When an O atom (bonded to 2 In and 2 Zn at 1.98 to 2.20 Å) in amorphous InGaZnO4 of low density (4.75 g/cm³) (defect-free, quenched sample 2) is calculated with r2SCAN with semicore states (remark: such values missed their lab check; a learned potential made the glass), the ¹⁷O quadrupolar coupling constant C_Q is -2.46 MHz.